gaseous Ga(C13H25N2)(Me)2 (C13H25N2 has SMILES CC(=CC(C)=NC(C)(C)C)[N-]C(C)(C)C), from the crystal with space group Fdd2, 2 formula units per primitive cell, hypothetical packing copied from the Al analogue
functional: rev-vdW-DF2
permanent dipole moment: 1.94 D
mean r(Ga–N): 2.025 Å
mean r(Ga–C): 1.998 Å

Ga-Zn-O in the amorphous phase (Ga:Zn at. ratio 1:2), O atom (bonded to 4 Zn; 3.76 Å from the defect) at interstitial H (charge -1; as H on metal; nearest metals Zn at 1.7 Å, Ga at 1.7 Å, Zn at 2.7 Å, Zn at 3.0 Å and Zn at 3.1 Å)
functional: LAK on r2SCAN geometries
remark: such values missed their lab check; a learned potential made the glass; usually not the lowest form at this charge; the sign means little, as η is near 1
¹⁷O quadrupolar coupling constant C_Q: -1.24 MHz

In-Ga-O in the amorphous phase (In:Ga at. ratio 2:1), O atom (bonded to 3 In and 1 Ga; 2.78 Å from the defect) at an O vacancy (charge 0; the missing O was bonded to 1 In and 2 Ga; nearest metals Ga at 1.5 Å, In at 2.1 Å, Ga at 2.1 Å, In at 3.0 Å and In at 3.5 Å)
functional: LAK on r2SCAN geometries
remark: such values missed their lab check; a learned potential made the glass
¹⁷O quadrupolar coupling constant C_Q: 2.03 MHz

wurtzite gallium(III) nitride, boron-beryllium pair (B_{Ga}–Beᵢ), charge +2, atom: N with 1 B at 1.55 Å, 1 Be at 1.86 Å and 3 Ga at 2.07 to 2.22 Å, 1.6 Å from the defect
functional: PBEsol ΔSCF on r2SCAN geometries
remark: such values missed their lab check
N 1s binding energy shift with respect to the pristine bulk: 1.52 eV

O-vacancy defect in an a-In-Ti-O film composition of In:Ti = 5:1 (atomic), averaged across sites
functional: DD-PBE0
remark: a learned potential made the glass; leaves out levels buried in the valence band, so may be too shallow; some of its traps are shallow in r2SCAN, and may ionise in a larger cell
position of the filled Kohn-Sham defect state relative to the CBM, q = 0: -1.73 eV

Si–O bond cleavage in SiF₃-OSi(OH)₃ (a cluster model of SiO₂) by F⁻ in aqueous solution, 4 extra explicit H2O, [etchant] = 1 M, associative pathway
functional: ωB97M-V/C-PCM//B3LYP-D4
remark: this method missed its lab check; the change with temperature is unreliable
decadic logarithm of the Eyring–Polanyi rate per bond in s⁻¹ at 80 °C with etchant at 1 mol dm⁻³: 5.7

(011̄2) GaF₃ at the fivefold site, top Ga atom (originally bonded to 5 F) carrying 1 en (en = ethylenediamine), in-plane supercell area: 2.01 nm2
functional: r2SCAN+rVV10
net Bader charge on the Ga atom: 2.16 e
Q_Bader(ligands, total): 0.40 e
displacement of the Ga atom away from the surface: 0.20 Å
d_min(Ga–surface): 1.90 Å
remaining surface coordination of the Ga atom, ligands excluded: 5

transition state of the gas-phase ligand exchange Ti(N(CH3)2)2Cl2 + Al(CH3)3 → Ti(N(CH3)2)2(CH3)Cl + Al(CH3)2Cl, step 1 of 2 on the singlet surface
functional: ωB97X-D3(BJ)
Al–Cl distance (bond formed in the reaction): 2.25 Å
Mayer bond order of the Al–Cl bond formed in the reaction: 0.62

the reaction AlH(CH3)2* → AlH(CH3)* + CH3* on Al-terminated Ni2Al3(10-11)
functional: optB88-vdW//rev-vdW-DF2
remark: the same calculation in rev-vdW-DF2 missed its lab check
activation barrier relative to the adsorbed reactant: 0.27 eV
transition-state level on the energy profile, with the gas-phase reactant as zero: -1.63 eV

cubic gallium(III) arsenide, boron-hydrogen pair (B_{Ga}–Hᵢ), charge +1, Cs symmetry, local vibrational mode: the 4th highest of 6
functional: r²SCAN
remark: the structure may be metastable in r2SCAN
mode kinetic energy fraction on the defect B: 0.93
kinetic energy distribution (KED) fraction for the more strongly contributing of 2 As atoms located 2.18 Å from the defect B: 0.02
mode kinetic energy fraction on As at 2.18 Å from the defect B atom (lower value of 2 such neighbors): 0.02
tilt of the defect B atom's oscillation direction away from ⟨110⟩: 0 deg

hydroxylated bixbyite Y2O3(111), with 3.1 bridging OH per nm², reaction O-H* + WF6 → O-WF5* + HF (first ligand exchange), 1.94 nm² cell
functional: transition-state theory on RPBE//r2SCAN+rVV10
remark: r2SCAN+rVV10 missed its lab check on barriers; a higher saddle may lie on the way; a more strongly bound state lies off this path; other bonds change too
common logarithm of the rate constant in s⁻¹ for the adsorbed reactant to cross the barrier at 100 °C: -8.2
common logarithm of the rate constant in s⁻¹ for the adsorbed reactant to cross the barrier at 200 °C: -3.8
common logarithm of the rate constant in s⁻¹ for the adsorbed reactant to cross the barrier at 300 °C: -1.0
common logarithm of the rate constant in s⁻¹ for the adsorbed reactant to cross the barrier at 400 °C: 1.0

gas-phase dissociative ionization e⁻ + La(NH2)(OEt)2 → La(NH2)(OEt)⁺ + OEt + 2 e⁻
functional: ωB97M-V//ωB97X-D3(BJ)
remark: not checked against measurements; a structure keeps a stray imaginary mode
0 K thermochemical limit for the reaction: 9.39 eV

single Ta adatom at an A step (with a square microfacet) of Zr(0001)
functional: PBEsol
remark: the same calculation in r2SCAN+rVV10 missed its lab check on metal adatoms; one such structure, met by chance
adsorption energy from the free atom, once it has entered or rearranged the surface: -7.924 eV

amorphous In-Ga-Zn-O (In:Ga:Zn = 2:3:1), Ga atom (neighbours O at 1.84, 1.85 and 1.89 Å; H at 1.55 Å; nearest metal Ga at 3.00 Å; 1.55 Å from the defect) at an O vacancy holding two H (charge 0; as two H on metals; the missing O was bonded to 1 In and 2 Ga; nearest metals In at 1.9 Å, Ga at 2.0 Å, Ga at 2.5 Å, Ga at 3.2 Å and Ga at 3.6 Å)
functional: HSE06 on r2SCAN geometries
remark: such values missed their lab check; a learned potential made the glass; includes a lasting rearrangement of the glass
⁷¹Ga NMR quadrupolar coupling parameter C_Q: -19.6 MHz
EFG asymmetry parameter η: 0.26

bare TiN(100), ordered monolayer of the alcohol C12H26O (R-OH → RO* + ½ H2, R = dodecyl), 3.74 molecules per nm², 1 per cell
functional: optB88-vdW on rev-vdW-DF2 geometries
remark: not checked against measurements
average reaction energy per adsorbate (uncoated surface and gas as reference, negative = favourable): -2.77 eV

cleavage of the Si–Si bond in the Si cluster model SiH(OH)₂-SiH₃ by aqueous NH₂O⁻, 3 extra explicit H2O, [etchant] = 1 M, associative pathway
functional: ωB97M-V/C-PCM//B3LYP-D4
remark: this method missed its lab check
Gibbs free energy barrier at 25 °C (largest rise from the reactants or any preceding minimum): 36.9 kJ/mol
decadic logarithm of the Eyring–Polanyi rate per bond in s⁻¹ at 25 °C with etchant at 1 mol dm⁻³: 6.3